- amorphous phase of In-Ga-Zn-O with 1:4:1 cation stoichiometry, O atom (neighbours Ga at 1.91 Å (which has 5 O), In at 2.06 Å (5 O), In at 2.16 Å (6 O)), defect-free, melt-quenched sample 3, broadened by 1 eV, energy scale aligned to the experimental peak of ZnO: r²SCAN with half a core hole (remark: such values missed their lab check; a learned potential made the glass) onset of the O K-edge absorption (where the cross-section reaches 0.25 Mb) 531.55 eV, centroid of the O K-edge absorption (over 528 to 548 eV) 538.74 eV, peak energy of the O K-edge absorption (1st of 2 peaks) 534.1 eV, peak energy of the O K-edge absorption (2nd of 2 peaks) 538.7 eV
- InGaZnO4 quenched into the amorphous state at 3 K ps⁻¹, O atom (neighbours Zn at 1.91 Å (which has 4 O), Zn at 1.97 Å (4 O), In at 2.02 Å (6 O)), no defects, quench no. 2, restructured to lower energy, spectral broadening 1 eV, energy calibration based on the experimental peak position of ZnO: r²SCAN with a full core hole (remark: such values missed their lab check; a learned potential made the glass) onset of the O K-edge absorption (where the cross-section reaches 0.25 Mb) 531.58 eV, centroid of the O K-edge absorption (over 528 to 548 eV) 538.54 eV, peak energy of the O K-edge absorption (1st of 5 peaks) 534.1 eV, peak energy of the O K-edge absorption (2nd of 5 peaks) 537.0 eV, peak energy of the O K-edge absorption (3rd of 5 peaks) 538.7 eV, peak energy of the O K-edge absorption (4th of 5 peaks) 542.8 eV
- amorphous Ga-Zn oxide (Ga:Zn = 1:2), O atom (neighbours Zn at 1.83 Å (which has 3 O), Zn at 1.90 Å (4 O), Zn at 1.98 Å (4 O); 2.98 Å from the defect) at an O vacancy (charge +2; the missing O was bonded to 4 Zn; nearest metals Zn at 1.9 Å, Zn at 2.1 Å, Zn at 2.4 Å, Zn at 3.0 Å and Zn at 3.3 Å), 1 eV broadening, energy scale calibrated to ZnO's measured peak: r²SCAN with a full core hole (remark: such values missed their lab check; a learned potential made the glass) onset of the O K-edge absorption (where the cross-section reaches 0.25 Mb) 531.18 eV, centroid of the O K-edge absorption (over 528 to 548 eV) 538.69 eV, peak energy of the O K-edge absorption (1st of 4 peaks) 534.2 eV, peak energy of the O K-edge absorption (2nd of 4 peaks) 536.1 eV, peak energy of the O K-edge absorption (3rd of 4 peaks) 542.0 eV, peak energy of the O K-edge absorption (4th of 4 peaks) 546.1 eV
- a-In-Ga-O (cation ratio In:Ga = 1:5), O atom (of a hydroxyl; neighbours Ga at 1.96 Å (which has 5 O), In at 2.13 Å (6 O); H at 0.989 Å; 0.99 Å from the defect) at interstitial H (charge +1; as a hydroxyl; nearest metals Ga at 2.5 Å, Ga at 2.6 Å, In at 2.7 Å, Ga at 3.2 Å and Ga at 3.4 Å), broadened by 1 eV, energy scale aligned to the experimental peak of ZnO: r²SCAN with a full core hole (remark: such values missed their lab check; a learned potential made the glass; includes a lasting rearrangement of the glass) onset of the O K-edge absorption (where the cross-section reaches 0.25 Mb) 533.43 eV, centroid of the O K-edge absorption (over 528 to 548 eV) 539.85 eV, peak energy of the O K-edge absorption (1st of 2 peaks) 536.5 eV, peak energy of the O K-edge absorption (2nd of 2 peaks) 539.9 eV
- a-In-Ga-O (cation ratio In:Ga = 2:1), O atom (neighbours In at 2.08 Å (which has 5 O), In at 2.13 Å (6 O), In at 2.27 Å (6 O), In at 2.47 Å (7 O)), defect-free, melt-quenched sample 8, broadened by 1 eV, energy scale aligned to the experimental peak of ZnO: LAK with a full core hole on r²SCAN geometries (remark: such values missed their lab check; a learned potential made the glass) onset of the O K-edge absorption (where the cross-section reaches 0.25 Mb) 531.43 eV, centroid of the O K-edge absorption (over 528 to 548 eV) 538.22 eV, peak energy of the O K-edge absorption (1st of 4 peaks) 533.3 eV, peak energy of the O K-edge absorption (2nd of 4 peaks) 536.9 eV, peak energy of the O K-edge absorption (3rd of 4 peaks) 543.6 eV, peak energy of the O K-edge absorption (4th of 4 peaks) 547.2 eV
- amorphous phase of In-Ga-Zn-O with 2:3:1 cation stoichiometry, O atom (of a hydroxyl; neighbours In at 2.19 Å (which has 6 O), In at 2.20 Å (6 O), In at 2.32 Å (5 O); H at 1.005 Å; 1.01 Å from the defect) at interstitial H (charge +1; as a hydroxyl; nearest metals Ga at 2.6 Å, Zn at 2.6 Å, In at 2.7 Å, In at 2.7 Å and In at 2.7 Å), broadened by 1 eV, energy scale aligned to the experimental peak of ZnO: r²SCAN with half a core hole (remark: such values missed their lab check; a learned potential made the glass; the structure isn't a minimum in HSE06; includes a lasting rearrangement of the glass) onset of the O K-edge absorption (where the cross-section reaches 0.25 Mb) 533.08 eV, centroid of the O K-edge absorption (over 528 to 548 eV) 540.08 eV, peak energy of the O K-edge absorption (1st of 2 peaks) 534.5 eV, peak energy of the O K-edge absorption (2nd of 2 peaks) 541.6 eV
- a-In-Zn-O (cation ratio In:Zn = 2:1), O atom (neighbours Zn at 1.83 Å (which has 3 O), Zn at 1.97 Å (5 O), In at 2.04 Å (4 O); 2.59 Å from the defect) at an O vacancy (charge +2; the missing O was bonded to 1 In and 3 Zn; nearest metals Zn at 1.9 Å, Zn at 2.3 Å, Zn at 2.4 Å, In at 2.5 Å and In at 3.3 Å), broadened by 1 eV, energy scale aligned to the experimental peak of ZnO: LAK with a full core hole on r²SCAN geometries (remark: such values missed their lab check; a learned potential made the glass) onset of the O K-edge absorption (where the cross-section reaches 0.25 Mb) 531.30 eV, centroid of the O K-edge absorption (over 528 to 548 eV) 538.25 eV, peak energy of the O K-edge absorption (1st of 4 peaks) 532.8 eV, peak energy of the O K-edge absorption (2nd of 4 peaks) 536.1 eV, peak energy of the O K-edge absorption (3rd of 4 peaks) 541.5 eV, peak energy of the O K-edge absorption (4th of 4 peaks) 545.2 eV
- amorphous phase of In-Ga-Zn-O with 2:1:3 cation stoichiometry, O atom (neighbours In at 2.03 Å (which has 6 O), In at 2.08 Å (5 O), In at 2.08 Å (6 O)), defect-free, melt-quenched sample 4, broadened by 1 eV, energy scale aligned to the experimental peak of ZnO: r²SCAN with a full core hole (remark: such values missed their lab check; a learned potential made the glass) onset of the O K-edge absorption (where the cross-section reaches 0.25 Mb) 531.56 eV, centroid of the O K-edge absorption (over 528 to 548 eV) 538.45 eV, peak energy of the O K-edge absorption (1st of 2 peaks) 533.1 eV, peak energy of the O K-edge absorption (2nd of 2 peaks) 539.1 eV